Calculated properties

crystal; symmetry; method; max. thickness-shear k² [%]; highest e31,f of a substrate-clamped film [C/m2]; maximum energy harvesting figure of merit e31,f²/ε [GPa]
HgBe7Te8; P-42m; r2SCAN; 0.7; 0.17; 0.3